Computed values

TlHSiF6 [P1] | LDA | calculated electronic band gap 5.40 eV
ordered Ge0.25Si0.75 [P2/m], (010) plane strained biaxially by -1.5% | optB88-vdW | calculated electronic band gap 0.38 eV